Calculated properties

[B3LYP-D4/C-PCM] the first transition state in the aqueous cleavage of the Si-B bond of SiH2(OH)-BH3⁻ (a cluster model of boron-doped silicon) by OH⁻ with N(CH3)4⁺, 3 further explicit waters, etchant at 1 mol/L, its parts already together, direct path with no adduct; at this point: H transfer: Si-B distance (bond to the leaving group) = 2.028 Å, magnitude of the imaginary frequency = 162 cm-1